{"compound": "hydroxyl-covered hexagonal La2O3(0001) bearing 10.0 OH groups per square nanometer", "system": "O atom (bonded to H and C; donating an H bond to O) of intact adsorbed acetic acid, adsorption density 0.83 nm⁻²", "method": "HSE06 ΔSCF on r2SCAN+rVV10 geometries", "remark": "its lab check passed, but had no case like this; one of several forms of this termination; the surface is metastable, as it has a lower form; the substrate's O line converged slowly; at best metastable, as a reacted form is lower; a bond of the surface opens; a little less sure, as it converged slowly", "O 1s BE shift from the substrate signal [eV]": 3.64}
{"compound": "clean monoclinic HfO2(001) surface", "system": "O atom (in C6H15O3Si; bonded to C and Si, and to Hf of the surface; O-C 1.45 Å, O-Si 1.63 Å, O-surface Hf 2.68 Å) of reacted Si(OEt)4 (split into C6H15O3Si (on Hf and O) and C2H5O (on Hf)), adsorption density 0.95 nm⁻²", "method": "r2SCAN ΔSCF on r2SCAN+rVV10 geometries", "remark": "not checked against measurements; the surface is metastable, as it has a lower form; other products may be lower", "O 1s XPS chemical shift with respect to gaseous tetraethyl orthosilicate (O bonded to C and Si) [eV]": 1.21, "initial-state part of the O 1s shift (relative to O bonded to C and Si in gaseous Si(OEt)4) [eV]": 2.48, "final-state (screening) part of the O 1s shift (relative to O bonded to C and Si in gaseous Si(OEt)4) [eV]": -1.27}
{"compound": "amorphous phase of In-Ga-Zn-O with 2:1:3 cation stoichiometry", "system": "O atom (neighbours Ga at 1.91 Å (which has 4 O), Zn at 2.02 Å (4 O), Zn at 2.07 Å (4 O), In at 2.21 Å (6 O)), non-defective cell, melt-quench realization 3", "method": "HSE06 ΔSCF on r2SCAN geometries", "remark": "not checked against measurements; a learned potential made the glass", "ΔBE(O 1s) relative to the O mean in the defect-free film [eV]": 0.16}
{"compound": "amorphous In-Ga-Zn oxide (In:Ga:Zn = 5:1:6)", "system": "O atom (of a hydroxyl; neighbours Zn at 1.94 Å (which has 4 O), In at 2.13 Å (3 O); H at 0.979 Å; 0.98 Å from the defect) at interstitial H (charge -1; as a hydroxyl; nearest metals Zn at 2.6 Å, In at 2.7 Å, Ga at 2.8 Å, Zn at 2.8 Å and In at 2.8 Å)", "method": "HSE06 ΔSCF on r2SCAN geometries", "remark": "a learned potential made the glass; it may ionize in a larger cell; metals trap two of the electrons, and in HSE06 such forms are almost never as stable as charge +1; without the cell's charged background, about 0.2 eV higher per unit of positive charge", "ΔBE(O 1s) relative to the O mean in the defect-free film [eV]": 0.73}
{"compound": "amorphous Al2O3 on an amorphous InGaZn4O7 substrate", "system": "O atom (bonded to 1 Al at 1.91 Å, 1 Zn at 2.05 Å and 2 In at 2.17 to 2.28 Å; 2.5 Å from the defect's centre; 0.5 Å into the amorphous InGaZn4O7 from the interface) at interstitial O (charge -2; 0.6 Å into the amorphous Al2O3 from the interface) in a stack", "method": "r2SCAN ΔSCF on HSE06 geometries", "remark": "atoms' shifts narrowly missed their lab check; one small model of the interface; includes a wider rearrangement of the stack", "ΔBE(O 1s) vs. the interior mean of defect-free amorphous InGaZn4O7 [eV]": -0.41}
{"compound": "amorphous oxide of In and Ga in the atomic ratio 3:1", "system": "O atom (neighbours Ga at 1.83 Å (which has 5 O), Ga at 1.99 Å (6 O), In at 2.14 Å (5 O), In at 2.36 Å (5 O); 2.85 Å from the defect) at an O vacancy (charge 0; the missing O was bonded to 4 In; nearest metals In at 1.7 Å, In at 2.3 Å, In at 2.6 Å, In at 2.7 Å and Ga at 2.9 Å)", "method": "LAK ΔSCF on r2SCAN geometries", "remark": "not checked against measurements; a learned potential made the glass; it may ionize in a larger cell", "ΔBE(O 1s) relative to the O mean in the defect-free film [eV]": 0.36}
{"compound": "amorphous In-Ga oxide (In:Ga = 1:1)", "system": "O atom (of a hydroxyl; neighbours In at 2.16 Å (which has 5 O), In at 2.36 Å (6 O); H at 0.976 Å; 0.98 Å from the defect) at interstitial H (charge +1; as a hydroxyl; nearest metals In at 2.6 Å, In at 2.6 Å, In at 3.0 Å, In at 3.4 Å and In at 3.4 Å)", "method": "HSE06 ΔSCF on r2SCAN geometries", "remark": "a learned potential made the glass; without the cell's charged background, about 0.2 eV higher per unit of positive charge", "ΔBE(O 1s) relative to the O mean in the defect-free film [eV]": 1.18}
{"compound": "amorphous Al2O3 on an amorphous SiO2 substrate", "system": "O atom (bonded to 4 Al at 1.82 to 1.99 Å; 4.8 Å from the defect's centre; 1.6 Å into the amorphous Al2O3 from the interface) at an O vacancy with added 2 F (charge 0; 1.8 Å into the amorphous Al2O3 from the interface) in a stack", "method": "PBEsol ΔSCF on HSE06 geometries", "remark": "atoms' shifts narrowly missed their lab check; one small model of the interface; includes a wider rearrangement of the stack", "ΔBE(O 1s) vs. the interior mean of defect-free amorphous Al2O3 [eV]": 0.34, "O 1s initial-state shift with respect to the average binding energy in the interior of the amorphous Al2O3 without the defect [eV]": 0.31, "final-state term in ΔEB(O 1s), taking the interior mean of the defect-free amorphous Al2O3 as zero [eV]": 0.03}
{"compound": "amorphous InGaZnO4 with a surface OH density of 6.9 nm⁻²", "system": "O atom (in Cl2HOSi; bonded to H and Si; donating an H bond to O) of the adsorbed product of the step O-SiCl3* + H2O → O-SiCl2(OH)* + HCl (earlier: SiCl4 binds at O-H and loses Cl as HCl), adsorption density 0.86 nm⁻²", "method": "HSE06 ΔSCF on r2SCAN+rVV10 geometries", "remark": "not checked against measurements; one small patch, and a learned potential made the glass; the surface is metastable, as it has a lower form; the product may have lower forms", "oxygen 1s core-electron binding energy shift (ΔCEBE) from O bonded to 2 H in gaseous H2O [eV]": -3.03}
{"compound": "adsorbate-free Al (111) facet", "system": "O atom (bonded to H and C, and to Al of the surface) of intact adsorbed iPrOH, adsorption density 0.91 nm⁻²", "method": "PBEsol ΔSCF on r2SCAN+rVV10 geometries", "remark": "not checked against measurements", "core-level O 1s binding-energy shift (relative to O bonded to H and C in gaseous iPrOH, after adding the adsorbate-free surface's work function) [eV]": -0.42}
{"compound": "Al2O3 on Si(001)", "system": "O atom (bonded to 1 P at 1.65 Å and 1 Si at 1.67 Å with an angle of 158°; bonded to the added P; 0.1 Å into the Si from the interface) at a Si dangling bond (backed by two Si and one O) with P in place of the Si (charge 0; 0.5 Å into the Si from the interface) in a stack", "method": "PBEsol ΔSCF on HSE06 geometries", "remark": "atoms' shifts narrowly missed their lab check; one small model of the interface", "O 1s core-level shift relative to the same atom in the defect-free structure [eV]": 0.13, "O 1s initial-state shift referenced to the same atom without the defect [eV]": 0.35, "ΔEB^final(O 1s), screening term only, vs. the same atom without the defect [eV]": -0.22}
{"compound": "(101) surface of α-cristobalite SiO2 with a single-silanol density of 4.9 nm⁻²", "system": "O atom (in C2H6GaO3; bonded to C and O) of the adsorbed product of the step O-GaMe2* + O3 → O-GaMe(OOOMe)* (earlier: GaMe3 binds at O-H and loses Me as CH4), adsorption density 0.61 nm⁻²", "method": "r2SCAN ΔSCF on r2SCAN+rVV10 geometries", "remark": "not checked against measurements; the product may have lower forms", "O 1s binding energy minus that of O bonded to O in gaseous O3 [eV]": -2.76, "O 1s initial-state shift vs O bound to O in gaseous O3 [eV]": -1.28, "ΔBE_final-state(O 1s) relative to O bonded to O in O3(g) [eV]": -1.48}